r²SCAN+rVV10 run on rhombohedral TaSr3NaO6 (space group R-3c) finished: net spin moment = 0.00 Bohr magnetons per atom
r2SCAN run on half-Heusler RhZrSb(1 0 0) surface finished: surface energy per unit area = 1.78 J/m2
r2SCAN run on tetragonal TaZr4N4 (space group I4/m) finished: bulk resistivity at room temperature = 40.2 micro-ohm cm
r2SCAN run on trigonal CuTmO2 (space group P3m1) finished: D_calc = 8.48 g cm⁻³, energy above the convex hull of competing phases = 238 meV/atom
r²SCAN+U run on hexagonal V3Zn2O8 (space group P6_3mc) (remark: the magnetic order is undecided) finished: net spin moment = 0.23 Bohr magnetons per atom
PBEsol+DMFT at 600 K with no U on the anions, paramagnetic, at long wavelengths run on wolframite-type MnMoO4 (space group P2/c) finished: long-wavelength refractive index from DMFT = 2.573; vs lab value: MnMoO4 (C2/m): refractive index = 2.11 (mean index, strongly birefringent)
r2SCAN run on hexagonal Hf4InN3 (space group P-6m2) finished: shear elastic modulus = 131 GPa, Young's modulus = 321 GPa
r2SCAN run on orthorhombic Co4Y3 (space group Immm) finished: D_calc = 6.16 g cm⁻³, energy above the convex hull of competing phases = 22 meV/atom, atomization energy per atom = 4.57 eV atom⁻¹, Fermi-level density of states = 0.23 per eV per atom